1. Ca$_3$Ce$_2$HfN$_6$ (calcium cerium hafnium nitride) (C2/m): r2SCAN VB1–VB2 splitting 0.08 eV
2. Sr$_2$ZnAsP (Cmc2$_1$): r²SCAN+rVV10 VB1–VB2 splitting 0.08 eV
3. potassium beryllium oxalate (Pnma): r2SCAN VB1–VB2 splitting 0.00 eV
4. Ra3Ta2O8 (R-3m): r2SCAN VB1–VB2 splitting 0.00 eV
5. K3Mo2O7Br (P63/mmc): r2SCAN VB1–VB2 splitting 0.00 eV
6. C$_2$H$_3$ClOS (Pnma): r²SCAN+rVV10 VB1–VB2 splitting 0.00 eV
7. ordered Ba$_{0.75}$Ca$_{0.25}$Se (Cmmm): r²SCAN+rVV10 VB1–VB2 splitting 0.00 eV
8. C2H6OSe (P-1): r²SCAN+rVV10 VB1–VB2 splitting 0.21 eV
9. Hf$_2$Pt$_2$GaBi intermetallic (I$\bar{4}$2d): r2SCAN VB1–VB2 splitting 0.00 eV
10. U3ZnNa4N8 (R-3m, No. 166): r2SCAN VB1–VB2 splitting 0.35 eV
11. LiRaYO$_3$ (lithium radium yttrium oxide) (Cmcm): r2SCAN VB1–VB2 splitting 0.00 eV
12. CaZnF$_4$ (calcium zinc fluoride) (Cmc2$_1$): r2SCAN VB1–VB2 splitting 0.00 eV
13. HgCd3Te4 (I-42m): r²SCAN+rVV10 VB1–VB2 splitting 0.00 eV
14. Sr3Ce2ZrN6 (C2/m): r2SCAN VB1–VB2 splitting 0.04 eV
15. BaPm$_2$PdO$_5$ (barium promethium palladium oxide) (P4/mbm): r2SCAN VB1–VB2 splitting 0.00 eV
16. Ni$_3$V$_2$S$_8$ (nickel vanadium sulfide) (Pbam): r2SCAN VB1–VB2 splitting 0.00 eV